formula	symmetry	method	magnetic moment per atom [Bohr magnetons per atom]
Ca4 O9 U2	C2/c	r2SCAN	0.00
Li3 O8 Tc2	R-3m	PBE	0.08
Ba1 Hg1 S2	R-3m	r2SCAN+rVV10	0.00
Mg15 Ni2	I4/mmm	r2SCAN	0.00
Sr3Mn2O7	I4/mmm	PBE	0.00
Mg1 O2	Pa-3	r2SCAN+rVV10	0.00
Cu4 K1 S3	P4/mmm	PBE	0.00
Cs1 K1 O4 Ru1	C2	r2SCAN	0.00
O3 Rb1 Ru1	P6_3/mmc	r2SCAN	0.00
Au2 Nb3	I4/mmm	r2SCAN	0.00
Cr2 F9 Li7 O2	C2/m	r2SCAN+rVV10	0.00
Au1 Na3 Se2	R-3c	r2SCAN+rVV10	0.00
B4 Ce1 Ir4	P4_2/n	r2SCAN	0.09
Rb2AgPS4	P-1	r2SCAN+rVV10	0.00
B1 U1	Cmcm	r2SCAN	0.89
BaSrCr2O4	P4/mmm	r2SCAN	0.00